Crystal, Case, Theory, Remark, Result
amorphous In-Ga-Zn oxide (In:Ga:Zn = 3:1:2), "O atom (bonded to 2 In and 1 Ga; 2.71 Å from the defect) at an O vacancy holding two H (charge 0; as two H on metals; the missing O was bonded to 2 In and 1 Ga; nearest metals In at 1.8 Å, Ga at 2.1 Å, In at 2.4 Å, Ga at 3.1 Å and Zn at 3.4 Å)", HSE06 on r2SCAN geometries, such values missed their lab check; a learned potential made the glass; includes a lasting rearrangement of the glass, NQCC C_Q for ¹⁷O 5.75 MHz
low-density a-InGaZnO4 (ρ = 5.24 g/cm³), "O atom (bonded to 2 Ga and 1 Zn; to 1 In, 2 Ga and 1 Zn without the defect; 3.40 Å from the defect) at an O vacancy (charge +2; the missing O was bonded to 1 In and 2 Ga; nearest metals Ga at 1.9 Å, Ga at 2.0 Å, In at 2.6 Å, In at 3.0 Å and Zn at 3.5 Å)", r²SCAN, such values missed their lab check; a learned potential made the glass, NQCC C_Q for ¹⁷O 4.78 MHz; electric field gradient asymmetry parameter 0.66
"In-Ga-Zn oxide (amorphous, 2:1:1 metal atomic ratio)", "O atom (bonded to 3 In and 1 Zn; 3.37 Å from the defect) at an O vacancy (charge 0; the missing O was bonded to 1 In, 1 Ga and 2 Zn; nearest metals In at 1.5 Å, Ga at 1.8 Å, Zn at 1.8 Å, Zn at 2.8 Å and Ga at 3.7 Å)", r²SCAN, such values missed their lab check; a learned potential made the glass, NQCC C_Q for ¹⁷O 1.85 MHz; electric field gradient asymmetry parameter 0.64
"In-Ga-Zn oxide (amorphous, 10:1:1 metal atomic ratio)", "O atom (bonded to 4 In; 3.84 Å from the defect) at an O vacancy (charge +2; the missing O was bonded to 2 In and 1 Zn; nearest metals In at 2.1 Å, Zn at 2.2 Å, In at 2.6 Å, In at 3.3 Å and In at 3.4 Å)", LAK on r2SCAN geometries, such values missed their lab check; a learned potential made the glass, NQCC C_Q for ¹⁷O 2.07 MHz